{"compound": "2H-AgFeO2", "space_group": "P63/mmc", "method": "r²SCAN+U", "bulk/shear modulus ratio": 3.64, "speed of sound (longitudinal) [km/s]": 5.58, "shear wave velocity [km/s]": 2.50, "mean sound velocity v_m [km/s]": 2.82, "Θ_D [K]": 362, "minimum phonon thermal conductivity [W/m-K]": 1.1}
{"compound": "monoclinic Nb₂MnSi₂", "space_group": "C2/m", "method": "r2SCAN", "electronic DOS at the Fermi energy [per eV per atom]": 0.35}
{"compound": "orthorhombic SrAuGa₂Ge", "space_group": "Imm2", "method": "r2SCAN", "Sr 4d projected DOS at the Fermi level (states/eV per Sr atom)": 0.28, "Au 5d projected DOS at the Fermi level (states/eV per Au atom)": 0.086, "Ga 4s projected DOS at the Fermi level (states/eV per Ga atom)": 0.056, "Ga 4p projected DOS at the Fermi level (states/eV per Ga atom)": 0.33, "Ge 4s projected DOS at the Fermi level (states/eV per Ge atom)": 0.070, "Ge 4p projected DOS at the Fermi level (states/eV per Ge atom)": 0.27}
{"compound": "Rb2Y2PaS6", "space_group": "C2/m", "method": "r²SCAN+rVV10", "μ_0M [T]": 0.036}